Computed values

With revTPSS, we obtain for Sc2ZrAl6 in No. 191 a formation enthalpy of -0.5 eV atom⁻¹. Calculations on gamma-magnesium dihydride in No. 60 (starting space group Pbcn) with DFT-LDA yield a formation enthalpy of -0.3 eV atom⁻¹. As measured, MgH2 (rutile, P42/mnm) has a formation enthalpy of -75.3 kJ/mol. Calculations on FrCs3Br4 in No. 65 with PBEsol+SOC (remark: doubtful: it includes the strain energy of another functional's geometry) yield a formation enthalpy of -1.9 eV atom⁻¹. Calculations on HgCd3O4 in No. 47 with HSE06 hybrid DFT yield a formation enthalpy of -0.8 eV atom⁻¹.